We ran DFT-PBE on AlGa4InN6 in Cm, no. 8 and found that its average In-site bond length (4 nearest neighbors) is 2.157 Å.

We ran DFT-PBEsol on AlInAsSb in Pm, no. 6 and found that its average In-site bond length (4 nearest neighbors) is 2.709 Å.

When In2Al4PAs5 in Cm is calculated with DFT-PBEsol, the average In-site bond length (4 nearest neighbors) is 2.589 Å.

When ordered In0.5Al1.5O3 in Cm, no. 8 is calculated with DFT-PBE, the average In-site bond length (4 nearest neighbors) is 2.005 Å.

We ran DFT-PBE on ordered InP0.25As0.75 in Cm, no. 8 and found that its average In-site bond length (4 nearest neighbors) is 2.655 Å.

We ran DFT-PBE on Ga5InAs6 in Cm, no. 8 and found that its average In-site bond length (4 nearest neighbors) is 2.640 Å.

We ran DFT-PBE on AlInRb6O6 in Cm, no. 8 and found that its average In-site bond length (4 nearest neighbors) is 2.110 Å.

When GdInO3 (gadolinium indate) in C2/m, no. 12 is calculated with DFT-PBE, the average In-site bond length (4 nearest neighbors) is 2.178 Å.

When In3SbP2 in Cc, no. 9 is calculated with DFT-PBE, the average In-site bond length (4 nearest neighbors) is 2.679 Å.

When AlInO3 in C2/m, no. 12 is calculated with DFT (LDA), the average In-site bond length (4 nearest neighbors) is 2.081 Å.